Calculated properties

BLYP run on (100) Ga₂BAs₂Sb surface (Imm2), 9.7 Å film finished: electron affinity = 4.0 eV
BEEF-vdW run on BaCa₃Zn₄Sn₄ (Cm) (remark: doubtful: it includes the strain energy of another functional's geometry) finished: energy of mixing from CaZnSn and BaZnSn in the P63mc structure = 26.68 meV/atom
PET-OMAD-S (machine-learned potential) run on CsAgCdTe2 (I-4m2) finished: volume = 32 Å³ per atom
r2SCAN run on CaAgAu₃P₂ (Amm2) finished: density of states within about 0.4 eV of the Fermi level = 0.177 states/eV per atom
HSE06 run on MgZn₂SeTe₂ (P3m1), I substituting for Te (next to 3 Mg and 1 Zn), 1 in 18 finished: calculated widest gap near the Fermi level = 1.486 eV, calculated gap between filled and empty levels = 0.000 eV
LDA run on InGa₃TeSe₃ (P3m1), neutral In on the Te site, 32-atom cell (remark: doubtful: the moment doesn't fit the electron count, so bands are partly filled on this k-mesh) finished: net spin moment of the cell = 0.556 μB, largest spin moment on one atom = 0.198 μB
PBEsol run on (100) CdHgSSe surface (Pmn2₁), 10.6 Å film finished: electron affinity = 4.6 eV
HSE06 run on CoPd₂ (C2/m) (remark: doubtful: it includes the strain energy of another functional's geometry) finished: formation energy = -0.2 eV per atom